| compound | case | method | total energy with respect to the anatase phase [meV/atom] |
|---|---|---|---|
| anatase (TiO2) | initially C2/c | r²SCAN | 0.000 |